We ran r2SCAN+rVV10 on a short-circuited Mo(110)/Hf₀.₅Zr₀.₅O₂(001)/Mo(110) capacitor with a polar Pca2_1 film (8 cation planes thick, ordered alloy, bcc Mo strained to fit the film, abrupt single-domain model, polarization counted from cubic fluorite, with Nb in place of all the outermost cations and 1/2 O added for each outermost cation at its top interface, polarized toward the top interface) (remark: not checked against measurements) and found that its zero-field out-of-plane polarisation of the structure at the film centre, referenced to the cubic fluorite phase is 55.6 μC/cm2, its D (mid-film) is 55.5 μC/cm2, its out-of-plane strain at the film center relative to bulk with the same in-plane lattice parameters is -0.1 % and its average out-of-plane polar cation–anion displacement in the bulk is 0.29 Å.